DFT results

gas-phase dissociation ZrCl3(acac) → ZrCl3 + acac, acac: acetylacetonato; B2GP-PLYP-D3(BJ)//ωB97X-D3(BJ) (remark: not checked against measurements); bond dissociation energy at 0 K 5.38 eV
gas-phase reaction CHF3 → CF3 + H; ωB97M(2)//PBE0-D3(BJ); bond dissociation enthalpy (BDE) at 298 K 445.4 kJ mol⁻¹
clean Si(001)-(2×1) with a subsurface Sb atom under the reaction site, reaction SiH3CH3(g) → SiH2CH3* + H* (dissociative adsorption) at the two atoms of one dimer (bare Si and bare Si), 2.36 nm² supercell; RPBE//r2SCAN+rVV10 (remark: not checked against measurements); precursor-state adsorption energy before reaction (negative = bound) -0.03 eV; reaction energy relative to the separated reactants -1.50 eV
CCCHCHCHCC(ads) on Mo(110); RPBE//rev-vdW-DF2 (remark: the same calculation in rev-vdW-DF2 missed its lab check); energy of formation from CH4(g) and H2(g) 8.12 eV
Ru (P63/mmc), As substituting for Ru at the I1 intrinsic stacking fault on (0001); DFT-r2SCAN (remark: not checked against measurements; the reference site may not be converged); ΔE_seg (site adjacent to the fault plane, nearest position, negative = segregation favored) -0.383 eV
glassy In2O3, In atom (bonded to 5 O; 2.60 Å from the defect) at interstitial H (charge -1; as a hydroxyl; nearest metals In at 2.6 Å, In at 2.7 Å, In at 3.0 Å, In at 3.2 Å and In at 3.2 Å); DFT-r2SCAN (remark: such values missed their lab check, which had only other elements; a learned potential made the glass; it may ionize in a larger cell; metals trap two of the electrons, and in HSE06 such forms are almost never as stable as charge +1; includes a lasting rearrangement of the glass); indium-115 quadrupolar coupling C_Q 255 MHz; asymmetry ηQ of the quadrupole coupling tensor 0.50
COS/Co(0001), clean surface, non-dissociative adsorption, θ = 1.19 nm⁻²; rev-vdW-DF2 (remark: at best metastable, as a reacted form is lower in r2SCAN+rVV10); shortest S_ads–Co_surf bond distance 2.31 Å
HfO2 (Pca21), P at an interstitial site, Δμi = 0 for all elements, relative to the elemental phases; DFT-HSE06 (remark: a lower state may be missing; not checked against measurements); formation energy (EF = Eg/2) 4.68 eV; equilibrium charge state for a mid-gap Fermi level 3 e; defect formation energy of the +3 charge state for EF at the valence band edge -4.42 eV; defect formation energy of the +1 charge state for EF at the valence band edge 2.63 eV; defect formation energy of the -1 charge state for EF at the valence band edge 10.34 eV; defect formation energy of the -3 charge state for EF at the valence band edge 19.03 eV
Co(acac) adsorbed on Al/Co-terminated CoAl(110), acac: acetylacetonate; rev-vdW-DF2 (remark: this method missed its lab check; the program warned about an electronic state); E_form using solid Co and CH4, H2O and H2 gases as references 4.42 eV
gaseous ZnH(NMe2)⁺, doublet, cation of: (dimethylamido)hydridozinc; ωB97X-D3(BJ); Zn–H distance (center to ligand) 1.505 Å; distance between the zinc and nitrogen atoms 1.945 Å; ∠H–Zn–N 180 deg
ordered Hf0.5Zr0.5O2 (Pc), H at an interstitial site complexed with Al replacing Zr, polar orthorhombic phase, Hf and Zr in alternate (001) planes, charge -2, C1 symmetry, local vibrational mode: the 2nd highest of 3; HSE06 at r2SCAN's lattice; harmonic vibrational frequency (96-site supercell, single k-point) 1179 cm⁻¹
gas-phase reaction AlH2(vinyl) → AlH + C2H4; transition-state theory on r2SCAN-D4//ωB97M-V (remark: not checked against measurements); log10 of the high-pressure-limit unimolecular rate constant k∞ in s⁻¹ at 200 °C -15.0; log10 of the high-pressure-limit unimolecular rate constant k∞ in s⁻¹ at 300 °C -10.1; log10 of the high-pressure-limit unimolecular rate constant k∞ in s⁻¹ at 400 °C -6.6
bare tungsten(110), reaction MoOCl4 → MoOCl3* + Cl* at a full inhibitor layer of bis(dimethylamino)dimethylsilane (bound by SiMe2(NMe2)2 → SiC4H12N* + C2H6N*; 1.3 per nm²), surface cell area 1.48 nm²; optB88-vdW//r2SCAN+rVV10 (remark: not checked against measurements; other bonds change too); reaction energy to the adsorbed products, relative to the separated reactants -4.81 eV
SiH3OC(CH3)(CHC(CH3)(O)) adsorbed on the Pt (111) facet; rev-vdW-DF2 (remark: this method missed its lab check; a lower, chelated state may have been missed); adsorption energy, with more negative values meaning stronger binding -1.20 eV; formation energy ΔEf with respect to gaseous CH4, H2O, SiH4 and H2 3.95 eV
triply Si-backbonded Si dangling-bond defect with additional Cl close to where Al2O3 meets the (001) face of silicon, 0.9 Å beneath the top (001) surface of Si in contact with Al2O3, interface 1; TASK (remark: one site in one model; one charge is only metastable; a lower structure may be missing; the passivant also bonds to other atoms; the same calculation in HSE06 missed its lab check); (0/-1) charge transition level above the Si VBM 1.02 eV
a-Al2O3 with a surface OH coverage of 7.2 per nm², reaction [C6H6N]* + Mo(MeCp)(CO)2(NO) → [C6H6N]Mo(MeCp)(CO)(NO)* + CO (Mo(MeCp)(CO)2(NO) = dicarbonyl(methylcyclopentadienyl)(nitrosyl)molybdenum) at a full inhibitor layer of aniline (bound by aniline + OH* → C6H6N* + H2O; 4.5 per nm²), less one molecule per cell,, at a gas pressure of 10 Pa, in a 1.11 nm² simulation cell; transition-state theory on optB88-vdW//r2SCAN+rVV10 (remark: not checked against measurements; an unconfirmed saddle; one patch of a glass that a learned potential made; the slab has a lower form; with estimated vibrations); log10 of the net turnover frequency in s⁻¹ at 150 °C, neglecting competing reactions -19.8; log10 of the net turnover frequency in s⁻¹ at 250 °C, neglecting competing reactions -16.5; log10 of the net turnover frequency in s⁻¹ at 350 °C, neglecting competing reactions -14.3
SiO2 (amorphous, dried, strained and exposed Si, free OH: 1.4/nm²), reacted EtCOOH (split into C3H5O2 (on Si) and H (on O)), adsorbate coverage of 0.69 per nm²; r2SCAN on r2SCAN+rVV10 geometries (remark: one small patch, and a learned potential made the glass; the surface is metastable, as it has a lower form; other products may be lower); vacuum level with the adsorbate relative to that of the adsorbate-free surface -0.55 eV
glassy InGaZnO4, O atom (bonded to 3 In and 1 Zn; 3.42 Å from the defect) at an O vacancy (charge 0; the missing O was bonded to 1 Ga and 3 Zn; nearest metals Zn at 1.7 Å, Zn at 1.8 Å, Ga at 1.8 Å, Zn at 2.6 Å and In at 3.4 Å); HSE06 on r2SCAN geometries (remark: such values missed their lab check; a learned potential made the glass); C_Q(¹⁷O) -3.31 MHz
gas-phase dissociation BMeCl → BCl + CH3; CCSD(T)//ωB97X-D3(BJ) (remark: not checked against measurements); bond dissociation energy at 0 K 2.60 eV
non-crystalline In-Zn oxide of metal composition In:Zn = 1:5, O atom (bonded to 1 In and 3 Zn at 1.88 to 2.22 Å), defect-free, melt-quenched sample 1; DFT-r2SCAN (remark: such values missed their lab check; a learned potential made the glass); C_Q(¹⁷O) 5.26 MHz; asymmetry ηQ of the quadrupole coupling tensor 0.17
Si, O at an interstitial site complexed with substitutional Zn, charge -1, spin 1/2, about Cs symmetry, nucleus: O with 2 Si at 1.63 Å, part of the defect, 1.63 Å from the atom with the most spin; DD-PBE0 on HSE06 geometries; isotropic hyperfine parameter a for ¹⁷O -31.9 MHz; anisotropic ¹⁷O hyperfine coupling constant b (A∥ = a + 2b) -5.48 MHz; nuclear quadrupole coupling constant of ¹⁷O -5.14 MHz; ∫(ρ↑ − ρ↓) dV over the atom's Voronoi cell 0.041 electrons
the gas-phase dissociative electron attachment e⁻ + TiClI → TiCl + I⁻; PBE0-D3(BJ)//ωB97X-D3(BJ) (remark: not checked against measurements); thermochemical threshold Eth(0 K) 0.60 eV
amorphous mixed oxide of indium, gallium and zinc in the atomic proportions 3:1:2, O atom (bonded to 3 In and 1 Zn at 2.06 to 2.24 Å), defect-free, melt-quenched sample 1; HSE06 on r2SCAN geometries (remark: such values missed their lab check; a learned potential made the glass; the sign means little, as η is near 1); C_Q(¹⁷O) 1.37 MHz
gaseous HfCl(OMe)3, name: chlorotrimethoxohafnium; B2GP-PLYP-D3(BJ)//ωB97X-D3(BJ) (remark: not checked against measurements); first vertical ionization energy 9.94 eV; AIE 9.65 eV